amorphous In-Zn oxide (In:Zn = 1:5), O atom (bonded to 1 In and 3 Zn; 2.93 Å from the defect) at an O vacancy holding two H (charge 0; as two H on metals; the missing O was bonded to 2 In and 2 Zn; nearest metals Zn at 2.1 Å, Zn at 2.1 Å, In at 2.2 Å, In at 2.8 Å and Zn at 3.2 Å) by r2SCAN (remark: not checked against measurements; a learned potential made the glass; with the core hole its sign may differ) → initial-state O 1s core-level binding energy shift relative to the O average in the defect-free film 0.60 eV, initial-state contribution to the O 1s binding energy shift, referenced to the same atom with no defect present 0.03 eV
In-Ga-Zn oxide (amorphous, 2:1:3 metal atomic ratio), O atom (bonded to 1 In and 3 Zn; 3.48 Å from the defect) at interstitial H (charge +1; as a hydroxyl; nearest metals Zn at 2.2 Å, Zn at 2.4 Å, Zn at 2.4 Å, Zn at 2.5 Å and Zn at 3.2 Å) by r2SCAN (remark: not checked against measurements; a learned potential made the glass; includes a lasting rearrangement of the glass; without the cell's charged background, about 0.2 eV higher per unit of positive charge; with the core hole its sign may differ) → initial-state O 1s core-level binding energy shift relative to the O average in the defect-free film 0.10 eV, initial-state contribution to the O 1s binding energy shift, referenced to the same atom with no defect present 0.04 eV
In-Ga-Zn oxide (amorphous, 3:1:1 metal atomic ratio), O atom (bonded to 4 In; 3.16 Å from the defect) at interstitial H (charge -1; as H on metal; nearest metals Zn at 1.9 Å, In at 1.9 Å, In at 2.1 Å, In at 3.1 Å and In at 3.2 Å) by r2SCAN (remark: not checked against measurements; a learned potential made the glass; usually not the lowest form at this charge; includes a lasting rearrangement of the glass; without the cell's charged background, about 0.2 eV higher per unit of positive charge; with the core hole its sign may differ) → initial-state O 1s core-level binding energy shift relative to the O average in the defect-free film -0.28 eV, initial-state contribution to the O 1s binding energy shift, referenced to the same atom with no defect present 0.05 eV
non-crystalline In-Zn oxide of metal composition In:Zn = 5:1, O atom (bonded to 2 In and 1 Zn; to 2 In and 2 Zn without the defect; 1.55 Å from the defect) at an O vacancy holding two H (charge +2; as one H on metal and a hydroxyl; the missing O was bonded to 2 In and 1 Zn; nearest metals Zn at 1.9 Å, In at 2.3 Å, In at 2.5 Å, Zn at 2.7 Å and In at 3.4 Å) by r2SCAN (remark: not checked against measurements; a learned potential made the glass; without the cell's charged background, about 0.2 eV higher per unit of positive charge; with the core hole its sign may differ) → initial-state O 1s core-level binding energy shift relative to the O average in the defect-free film -0.09 eV, initial-state contribution to the O 1s binding energy shift, referenced to the same atom with no defect present 0.17 eV
non-crystalline Ga2O3, O atom (bonded to 3 Ga; 3.63 Å from the defect) at an O vacancy with one H 2.5 Å away (charge -1; as H on metal; the missing O was bonded to 3 Ga; the metals nearest to the vacant site are Ga at 1.1 Å, Ga at 1.6 Å, Ga at 2.5 Å, Ga at 3.1 Å and Ga at 3.4 Å) by r2SCAN (remark: not checked against measurements; a learned potential made the glass; metals trap two of the electrons; without the cell's charged background, about 0.2 eV higher per unit of positive charge; with the core hole its sign may differ) → initial-state O 1s core-level binding energy shift relative to the O average in the defect-free film -0.54 eV, initial-state contribution to the O 1s binding energy shift, referenced to the same atom with no defect present 0.09 eV
In-Ga-Zn oxide (amorphous, 4:1:1 metal atomic ratio), O atom (bonded to 2 In and 1 Ga; 2.74 Å from the defect) at an O vacancy holding one H (charge -1; as H on metal; the missing O was bonded to 2 In, 1 Ga and 1 Zn; nearest metals Zn at 2.0 Å, In at 2.2 Å, In at 2.3 Å, Ga at 2.5 Å and Ga at 3.3 Å) by r2SCAN (remark: not checked against measurements; a learned potential made the glass; it may ionize in a larger cell; metals trap two of the electrons, and in HSE06 such forms are almost never as stable as charge +1; without the cell's charged background, about 0.2 eV higher per unit of positive charge; with the core hole its sign may differ) → initial-state O 1s core-level binding energy shift relative to the O average in the defect-free film -0.22 eV, initial-state contribution to the O 1s binding energy shift, referenced to the same atom with no defect present -0.33 eV
non-crystalline In-Zn oxide of metal composition In:Zn = 1:3, O atom (bonded to 1 In and 3 Zn; 2.77 Å from the defect) at an O vacancy with one H 3.9 Å away (charge -1; as H on metal; the missing O was bonded to 1 In and 3 Zn; the metals nearest to the vacant site are Zn at 1.5 Å, Zn at 1.7 Å, Zn at 1.8 Å, Zn at 2.6 Å and Zn at 2.9 Å) by r2SCAN (remark: not checked against measurements; a learned potential made the glass; metals trap two of the electrons, and in HSE06 such forms are almost never as stable as charge +1; without the cell's charged background, about 0.2 eV higher per unit of positive charge; with the core hole its sign may differ) → initial-state O 1s core-level binding energy shift relative to the O average in the defect-free film -0.05 eV, initial-state contribution to the O 1s binding energy shift, referenced to the same atom with no defect present -0.07 eV
non-crystalline Ga-Zn oxide of metal composition Ga:Zn = 2:1, O atom (bonded to 2 Ga and 1 Zn; 2.79 Å from the defect) at interstitial H (charge -1; as a hydroxyl; nearest metals Ga at 2.5 Å, Ga at 2.5 Å, Ga at 2.6 Å, Ga at 3.0 Å and Ga at 3.1 Å) by r2SCAN (remark: not checked against measurements; a learned potential made the glass; metals trap two of the electrons; includes a lasting rearrangement of the glass; without the cell's charged background, about 0.2 eV higher per unit of positive charge; with the core hole its sign may differ) → initial-state O 1s core-level binding energy shift relative to the O average in the defect-free film -0.32 eV, initial-state contribution to the O 1s binding energy shift, referenced to the same atom with no defect present -0.36 eV
non-crystalline Ga-Zn oxide of metal composition Ga:Zn = 1:1, O atom (bonded to 1 Ga and 2 Zn; 3.52 Å from the defect) at an O vacancy (charge +2; the missing O was bonded to 1 Ga and 3 Zn; nearest metals Ga at 2.1 Å, Zn at 2.2 Å, Zn at 2.3 Å, Zn at 2.4 Å and Zn at 3.7 Å) by r2SCAN (remark: not checked against measurements; a learned potential made the glass; without the cell's charged background, about 0.2 eV higher per unit of positive charge; with the core hole its sign may differ) → initial-state O 1s core-level binding energy shift relative to the O average in the defect-free film 0.17 eV, initial-state contribution to the O 1s binding energy shift, referenced to the same atom with no defect present 0.23 eV
In-Ga-Zn oxide (amorphous, 3:2:1 metal atomic ratio), O atom (bonded to 4 In; 3.77 Å from the defect) at interstitial H (charge -1; as a hydroxyl; nearest metals In at 2.5 Å, In at 2.6 Å, Ga at 2.6 Å, In at 2.6 Å and In at 2.8 Å) by r2SCAN (remark: not checked against measurements; a learned potential made the glass; it may ionize in a larger cell; metals trap two of the electrons, and in HSE06 such forms are almost never as stable as charge +1; without the cell's charged background, about 0.2 eV higher per unit of positive charge; with the core hole its sign may differ) → initial-state O 1s core-level binding energy shift relative to the O average in the defect-free film -0.12 eV, initial-state contribution to the O 1s binding energy shift, referenced to the same atom with no defect present 0.09 eV
In-Ga-Zn oxide (amorphous, 2:3:1 metal atomic ratio), O atom (bonded to 2 In, 1 Ga and 1 Zn; to 2 In and 2 Ga without the defect; 1.62 Å from the defect) at an O vacancy (charge +2; the missing O was bonded to 1 In, 2 Ga and 1 Zn; nearest metals In at 2.0 Å, Ga at 2.0 Å, Zn at 2.2 Å, Ga at 2.4 Å and Ga at 3.4 Å) by r2SCAN (remark: not checked against measurements; a learned potential made the glass; includes a lasting rearrangement of the glass; without the cell's charged background, about 0.2 eV higher per unit of positive charge; with the core hole its sign may differ) → initial-state O 1s core-level binding energy shift relative to the O average in the defect-free film 0.04 eV, initial-state contribution to the O 1s binding energy shift, referenced to the same atom with no defect present -0.18 eV
In-Ga-Zn oxide (amorphous, 10:1:1 metal atomic ratio), O atom (of a hydroxyl; neighbours In at 2.19 Å (which has 6 O), In at 2.39 Å (6 O), In at 2.42 Å (6 O); H at 0.972 Å; 0.97 Å from the defect) at interstitial H (charge -1; as a hydroxyl; nearest metals In at 2.5 Å, In at 2.6 Å, In at 2.7 Å, In at 2.7 Å and In at 3.0 Å) by r2SCAN (remark: not checked against measurements; a learned potential made the glass; it may ionize in a larger cell; metals trap two of the electrons, and in HSE06 such forms are almost never as stable as charge +1; includes a lasting rearrangement of the glass; without the cell's charged background, about 0.2 eV higher per unit of positive charge; with the core hole its sign may differ) → initial-state O 1s core-level binding energy shift relative to the O average in the defect-free film 0.56 eV, initial-state contribution to the O 1s binding energy shift, referenced to the same atom with no defect present 0.41 eV
non-crystalline In-Ga oxide of metal composition In:Ga = 2:1, O atom (bonded to 4 In; 3.53 Å from the defect) at interstitial H (charge +1; as a hydroxyl; nearest metals In at 2.5 Å, In at 2.7 Å, In at 2.7 Å, In at 2.8 Å and In at 2.9 Å) by r2SCAN (remark: not checked against measurements; a learned potential made the glass; without the cell's charged background, about 0.2 eV higher per unit of positive charge; with the core hole its sign may differ) → initial-state O 1s core-level binding energy shift relative to the O average in the defect-free film 0.30 eV, initial-state contribution to the O 1s binding energy shift, referenced to the same atom with no defect present 0.05 eV
amorphous In-Ga oxide (In:Ga = 3:1), O atom (bonded to 4 In; 3.16 Å from the defect) at an O vacancy holding one H (charge -1; as H on metal; the missing O was bonded to 4 In; nearest metals In at 2.0 Å, In at 2.3 Å, In at 2.3 Å, In at 2.3 Å and In at 3.6 Å) by r2SCAN (remark: not checked against measurements; a learned potential made the glass; it may ionize in a larger cell; metals trap two of the electrons, and in HSE06 such forms are almost never as stable as charge +1; without the cell's charged background, about 0.2 eV higher per unit of positive charge; with the core hole its sign may differ) → initial-state O 1s core-level binding energy shift relative to the O average in the defect-free film 0.17 eV, initial-state contribution to the O 1s binding energy shift, referenced to the same atom with no defect present 0.04 eV
non-crystalline In-Zn oxide of metal composition In:Zn = 1:2, O atom (bonded to 3 Zn; to 1 In and 3 Zn without the defect; 3.13 Å from the defect) at interstitial H (charge -1; as H on metal; nearest metals Zn at 1.6 Å, Zn at 1.7 Å, Zn at 3.2 Å, Zn at 3.2 Å and Zn at 3.2 Å) by r2SCAN (remark: not checked against measurements; a learned potential made the glass; usually not the lowest form at this charge; without the cell's charged background, about 0.2 eV higher per unit of positive charge; with the core hole its sign may differ) → initial-state O 1s core-level binding energy shift relative to the O average in the defect-free film -0.36 eV, initial-state contribution to the O 1s binding energy shift, referenced to the same atom with no defect present -0.10 eV
amorphous In-Ga oxide (In:Ga = 1:5), O atom (neighbours Ga at 1.87 Å (which has 4 O), Ga at 1.97 Å (4 O), In at 2.27 Å (5 O), In at 2.47 Å (6 O); 1.48 Å from the defect) at an O vacancy (charge +2; the missing O was bonded to 3 Ga; nearest metals Ga at 1.6 Å, Ga at 2.0 Å, Ga at 2.1 Å, In at 2.9 Å and Ga at 3.6 Å) by r2SCAN (remark: not checked against measurements; a learned potential made the glass; without the cell's charged background, about 0.2 eV higher per unit of positive charge; with the core hole its sign may differ) → initial-state O 1s core-level binding energy shift relative to the O average in the defect-free film 1.01 eV, initial-state contribution to the O 1s binding energy shift, referenced to the same atom with no defect present 1.53 eV
In-Ga-Zn oxide (amorphous, 1:2:1 metal atomic ratio), O atom (bonded to 1 In, 1 Ga and 2 Zn; 3.32 Å from the defect) at interstitial H (charge +1; as a hydroxyl; nearest metals In at 2.6 Å, Zn at 2.7 Å, In at 2.8 Å, Zn at 2.9 Å and In at 3.0 Å) by r2SCAN (remark: not checked against measurements; a learned potential made the glass; without the cell's charged background, about 0.2 eV higher per unit of positive charge; with the core hole its sign may differ) → initial-state O 1s core-level binding energy shift relative to the O average in the defect-free film 0.56 eV, initial-state contribution to the O 1s binding energy shift, referenced to the same atom with no defect present 0.12 eV
In-Ga-Zn oxide (amorphous, 1:3:6 metal atomic ratio), O atom (bonded to 1 Ga and 2 Zn; 2.98 Å from the defect) at an O vacancy (charge 0; the missing O was bonded to 1 Ga and 3 Zn; nearest metals Zn at 1.4 Å, Ga at 1.6 Å, Zn at 2.4 Å, Zn at 2.6 Å and Zn at 3.3 Å) by r2SCAN (remark: not checked against measurements; a learned potential made the glass; includes a lasting rearrangement of the glass; with the core hole its sign may differ) → initial-state O 1s core-level binding energy shift relative to the O average in the defect-free film -0.16 eV, initial-state contribution to the O 1s binding energy shift, referenced to the same atom with no defect present -0.31 eV
amorphous In-Ga-Zn oxide (In:Ga:Zn = 1:1:4), O atom (bonded to 1 Ga and 3 Zn; 3.46 Å from the defect) at an O vacancy with one H 4.2 Å away (charge -1; as H on metal; the missing O was bonded to 4 Zn; the metals nearest to the vacant site are Zn at 1.5 Å, Zn at 1.7 Å, In at 2.1 Å, Zn at 2.7 Å and Zn at 3.3 Å) by r2SCAN (remark: not checked against measurements; a learned potential made the glass; it may ionize in a larger cell; metals trap two of the electrons, and in HSE06 such forms are almost never as stable as charge +1; without the cell's charged background, about 0.2 eV higher per unit of positive charge; with the core hole its sign may differ) → initial-state O 1s core-level binding energy shift relative to the O average in the defect-free film 0.56 eV, initial-state contribution to the O 1s binding energy shift, referenced to the same atom with no defect present -0.16 eV
amorphous In-Ga-Zn oxide (In:Ga:Zn = 5:1:3), O atom (bonded to 2 In and 1 Ga; 2.89 Å from the defect) at an O vacancy with one H 3.8 Å away (charge -1; as H on metal; the missing O was bonded to 1 Ga and 2 Zn; the metals nearest to the vacant site are In at 1.6 Å, In at 1.8 Å, Zn at 1.9 Å, Zn at 3.5 Å and In at 3.6 Å) by r2SCAN (remark: not checked against measurements; a learned potential made the glass; it may ionize in a larger cell; metals trap two of the electrons, and in HSE06 such forms are almost never as stable as charge +1; without the cell's charged background, about 0.2 eV higher per unit of positive charge; with the core hole its sign may differ) → initial-state O 1s core-level binding energy shift relative to the O average in the defect-free film 0.10 eV, initial-state contribution to the O 1s binding energy shift, referenced to the same atom with no defect present -0.04 eV
In-Ga-Zn oxide (amorphous, 3:1:2 metal atomic ratio), O atom (neighbours Zn at 1.98 Å (which has 4 O), Zn at 2.04 Å (4 O), In at 2.18 Å (5 O), In at 2.26 Å (5 O); 2.41 Å from the defect) at an O vacancy (charge +2; the missing O was bonded to 2 In and 1 Zn; nearest metals Zn at 2.2 Å, In at 2.6 Å, In at 2.6 Å, Zn at 2.9 Å and In at 3.1 Å) by r2SCAN (remark: not checked against measurements; a learned potential made the glass; without the cell's charged background, about 0.2 eV higher per unit of positive charge; with the core hole its sign may differ) → initial-state O 1s core-level binding energy shift relative to the O average in the defect-free film 0.93 eV, initial-state contribution to the O 1s binding energy shift, referenced to the same atom with no defect present 0.54 eV
In-Ga-Zn oxide (amorphous, 1:4:1 metal atomic ratio), O atom (bonded to 3 Ga; 2.83 Å from the defect) at an O vacancy holding one H (charge -1; as H on metal; the missing O was bonded to 1 In and 2 Ga; nearest metals Ga at 1.8 Å, Ga at 2.0 Å, In at 2.5 Å, Zn at 3.3 Å and Ga at 3.4 Å) by r2SCAN (remark: not checked against measurements; a learned potential made the glass; it may ionize in a larger cell; metals trap two of the electrons, and in HSE06 such forms are almost never as stable as charge +1; without the cell's charged background, about 0.2 eV higher per unit of positive charge; with the core hole its sign may differ) → initial-state O 1s core-level binding energy shift relative to the O average in the defect-free film 0.36 eV, initial-state contribution to the O 1s binding energy shift, referenced to the same atom with no defect present -0.04 eV
non-crystalline In-Zn oxide of metal composition In:Zn = 2:1, O atom (bonded to 3 In; to 3 In and 1 Zn without the defect; 3.07 Å from the defect) at an O vacancy holding two H (charge 0; as two H on metals; the missing O was bonded to 2 In and 2 Zn; nearest metals Zn at 2.1 Å, In at 2.3 Å, In at 2.5 Å, In at 3.0 Å and Zn at 3.3 Å) by r2SCAN (remark: not checked against measurements; a learned potential made the glass; includes a lasting rearrangement of the glass; with the core hole its sign may differ) → initial-state O 1s core-level binding energy shift relative to the O average in the defect-free film -0.48 eV, initial-state contribution to the O 1s binding energy shift, referenced to the same atom with no defect present -0.55 eV
non-crystalline In-Ga oxide of metal composition In:Ga = 1:1, O atom (bonded to 2 In and 1 Ga; 2.68 Å from the defect) at interstitial H (charge -1; as H on metal; nearest metals Ga at 1.5 Å, Ga at 1.7 Å, Ga at 2.9 Å, In at 3.0 Å and In at 3.3 Å) by r2SCAN (remark: not checked against measurements; a learned potential made the glass; usually not the lowest form at this charge; without the cell's charged background, about 0.2 eV higher per unit of positive charge; with the core hole its sign may differ) → initial-state O 1s core-level binding energy shift relative to the O average in the defect-free film -0.84 eV, initial-state contribution to the O 1s binding energy shift, referenced to the same atom with no defect present 0.01 eV